DFT results

## ThSiS4 in #122
PBEsol results
modulus of rigidity (G): 25 GPa
Young's modulus (Y): 66 GPa

## Ni3H2N8O24 in #14
r2SCAN+U+rVV10 results
modulus of rigidity (G): 11 GPa
Young's modulus (Y): 30 GPa

## La7O6(O2)5 in C2/m
r2SCAN results
modulus of rigidity (G): 44 GPa
Young's modulus (Y): 114 GPa

## Cu21Mn3Si3O32P5 in #1
r2SCAN results
modulus of rigidity (G): 24 GPa
Young's modulus (Y): 64 GPa

## Pt3Mo in #12
r2SCAN results
modulus of rigidity (G): 126 GPa
Young's modulus (Y): 330 GPa

## Hf2LiN3 in #164
PBEsol results
modulus of rigidity (G): 92 GPa
Young's modulus (Y): 228 GPa

## Ti12Rh8Au5 in I4/mmm
r2SCAN results
modulus of rigidity (G): 61 GPa
Young's modulus (Y): 165 GPa

## Ba5O4Te in #63
r2SCAN results
modulus of rigidity (G): 15 GPa
Young's modulus (Y): 39 GPa

## Mn5Rh4Au4Sn in P4/nmm
r2SCAN results
modulus of rigidity (G): 57 GPa
Young's modulus (Y): 153 GPa

## Mn2Fe3Si5 in P4/mnc
r2SCAN results
modulus of rigidity (G): 68 GPa
Young's modulus (Y): 176 GPa

## Tc3H in #194
PBEsol results
modulus of rigidity (G): 184 GPa
Young's modulus (Y): 464 GPa

## LiYb2YSeS3 in Pnma
r2SCAN results
modulus of rigidity (G): 41 GPa
Young's modulus (Y): 97 GPa